## Cu3Al (P63/mmc), neutral Al-on-Cu antisite, 24-atom cell
DFT-LDA results
N(E) within ~0.4 eV of EF: 0.294 states/eV per atom